[harmonic transition-state theory on rev-vdW-DF2] the reaction CH3OH* → CH3O* + H* on Rh(111) precovered with 3.0 PF3 per nm², 1.01 nm² cell (remark: this method missed its lab check on clean surfaces' barriers; any barrier to entering the layer is left out): log10 of the reactive sticking probability at 300 °C, assuming no blocking by the layer = -3.0
[harmonic transition-state theory on optB88-vdW//rev-vdW-DF2] surface reaction CH₃OH_ads → CH₃O_ads + H_ads on Ru(0001) with 5.9 × 10¹⁴ cm⁻² of preadsorbed Cl, 1.02 nm² cell (remark: the same calculation in rev-vdW-DF2 missed its lab check on clean surfaces' barriers; any barrier to entering the layer is left out): log10 of the reactive sticking probability at 300 °C, assuming no blocking by the layer = -2.4
[harmonic transition-state theory on rev-vdW-DF2] (CH₃)₂NNH₂(a) → N(CH₃)₂(a) + NH₂(a) on Ir(111) precovered with 2.9 × 10¹⁴ CH₂CHCH₂/cm², 1.03 nm² cell (remark: this method missed its lab check on clean surfaces' barriers; the layer rearranges into a higher form than its reference, and a lower one may exist; any barrier to entering the layer is left out; may be too fast, as any rise to the separated fragments isn't counted): log10 of the reactive sticking probability at 300 °C, assuming no blocking by the layer = 0.0